Simulation summary

cubic zirconium(III) nitride (ZrN) (space group Fm-3m) (in biaxial tension in (111), equal strains in the plane, free along its normal) was studied in DFT-r2SCAN, where its initial biaxial modulus equals 462 GPa.